compound	space group	functional	result
AgCdInPo3	Cm, no. 8	r²SCAN	density 7.05 g/cm³; energy above competing phases 24 meV/atom; cohesive energy 2.39 eV/atom; states at Fermi level 0.01 per eV per atom
KPd2O3	R-3m, no. 166	r²SCAN	density 5.00 g/cm³; energy above competing phases -48 meV/atom; cohesive energy 3.85 eV/atom
AgZnInTe3	Cc, no. 9	r²SCAN+rVV10	density 5.88 g/cm³; energy above competing phases 13 meV/atom; cohesive energy 2.88 eV/atom
ilmenite-type CuVO3	R-3, no. 148	r²SCAN+U	density 5.35 g/cm³; energy above competing phases 15 meV/atom
CaGa2Si2O8	P-1	r²SCAN+rVV10	density 3.55 g/cm³; energy above competing phases 40 meV/atom; cohesive energy 5.92 eV/atom
HfZr3N2	Amm2	r²SCAN	density 8.33 g/cm³; energy above competing phases 3 meV/atom; cohesive energy 6.87 eV/atom; states at Fermi level 0.42 per eV per atom
HgIn4Te2Se	P2/m, no. 10	r²SCAN+rVV10	density 7.46 g/cm³; energy above competing phases 48 meV/atom; cohesive energy 2.72 eV/atom; states at Fermi level 0.37 per eV per atom
K2Te3 (potassium tritelluride)	Cmc2_1, no. 36	r²SCAN+rVV10	density 4.15 g/cm³; energy above competing phases 12 meV/atom; cohesive energy 2.72 eV/atom
Sr3RuO6	P2_1/c, no. 14	r²SCAN	density 5.25 g/cm³; energy above competing phases 25 meV/atom; cohesive energy 5.20 eV/atom; states at Fermi level 0.36 per eV per atom
Sc7Co2Te2	Imm2, no. 44	r²SCAN	density 4.87 g/cm³; energy above competing phases 32 meV/atom; cohesive energy 4.42 eV/atom; states at Fermi level 0.66 per eV per atom
SrAl9ZrO15(BO3)	P6_3, no. 173	r²SCAN	density 4.25 g/cm³; energy above competing phases -2 meV/atom; cohesive energy 6.56 eV/atom
Y2CrSbO7	Imma	r²SCAN+U	density 5.82 g/cm³; energy above competing phases -13 meV/atom